monoclinic Al4GaInN6 (space group Cm, no. 8) was studied in GGA-PBEsol, where its energy of mixing ΔE_mix (reference states: GaAl2N3 and InAl2N3, both in space group Cmc21) equals 9.390 meV atom⁻¹.